[r²SCAN] tetragonal PTO, W substituting for Ti (remark: this charge state isn't settled): nearest-neighbour W–O distance, charge state +1 = 1.76 Å, W displacement from the ideal lattice site, charge state +1 = 0.17 Å
[HSE06] cubic dysprosia, interstitial W atom: nearest-neighbour W–O distance, charge state 0 = 2.27 Å
[r²SCAN] cubic perovskite STO, interstitial W atom (remark: this charge state isn't settled): nearest-neighbour W–O distance, charge state +1 = 2.08 Å
[r²SCAN] ceria (CeO2) (Fm-3m), interstitial W: nearest-neighbour W–O distance, charge state +6 = 1.84 Å, nearest-neighbour W–O distance, charge state +4 = 2.12 Å, nearest-neighbour W–O distance, charge state +3 = 2.16 Å, nearest-neighbour W–O distance, charge state +2 = 2.19 Å
[r²SCAN] ordered Hf0.5Zr0.5O2 (#4), W substituting for Zr, an ordered alloy: nearest-neighbour W–O distance, charge state +2 = 1.83 Å, W displacement from the ideal lattice site, charge state +2 = 0.04 Å, nearest-neighbour W–O distance, charge state -2 = 2.10 Å, W displacement from the ideal lattice site, charge state -2 = 0.55 Å, nearest-neighbour W–O distance, charge state -3 = 2.04 Å, W displacement from the ideal lattice site, charge state -3 = 0.76 Å
[DD-RSH-CAM] B-niobium(V) oxide, W substituting for Nb: nearest-neighbour W–O distance, charge state +1 = 1.73 Å, W displacement from the ideal lattice site, charge state +1 = 0.05 Å, nearest-neighbour W–O distance, charge state 0 = 1.73 Å, W displacement from the ideal lattice site, charge state 0 = 0.09 Å, nearest-neighbour W–O distance, charge state -1 = 1.84 Å, W displacement from the ideal lattice site, charge state -1 = 0.13 Å
[HSE06] rutile tin dioxide, W substituting for Sn: nearest-neighbour W–O distance, charge state +2 = 1.91 Å, W displacement from the ideal lattice site, charge state +2 = 0.00 Å, nearest-neighbour W–O distance, charge state +1 = 1.95 Å, W displacement from the ideal lattice site, charge state +1 = 0.01 Å
[r²SCAN] α-tellurium dioxide, W substituting for Te: nearest-neighbour W–O distance, charge state +2 = 1.74 Å, W displacement from the ideal lattice site, charge state +2 = 0.12 Å, nearest-neighbour W–O distance, charge state 0 = 1.73 Å, W displacement from the ideal lattice site, charge state 0 = 0.17 Å
[DD-RSH-CAM] corundum-type gallium(III) oxide, interstitial W atom (remark: this charge state isn't settled): nearest-neighbour W–O distance, charge state +6 = 1.78 Å, nearest-neighbour W–O distance, charge state +5 = 1.79 Å, nearest-neighbour W–O distance, charge state +4 = 1.85 Å, nearest-neighbour W–O distance, charge state +3 = 2.00 Å, nearest-neighbour W–O distance, charge state +2 = 2.08 Å
[HSE06] Pb2ZrTiO6 (R3m), W on Pb's site, on the 3a site with 9 O neighbours at a mean 2.77 Å: nearest-neighbour W–O distance, charge state +4 = 1.69 Å, W displacement from the ideal lattice site, charge state +4 = 1.05 Å, nearest-neighbour W–O distance, charge state +3 = 1.76 Å, W displacement from the ideal lattice site, charge state +3 = 1.00 Å, nearest-neighbour W–O distance, charge state +2 = 1.97 Å, W displacement from the ideal lattice site, charge state +2 = 0.83 Å
[DD-RSH-CAM] ZnInGaO4 (indium gallium zinc oxide) (#160), interstitial W atom (remark: the guest may have taken a host atom's site; this charge state isn't settled): nearest-neighbour W–O distance, charge state +6 = 1.78 Å, nearest-neighbour W–O distance, charge state +5 = 1.80 Å, nearest-neighbour W–O distance, charge state +4 = 1.92 Å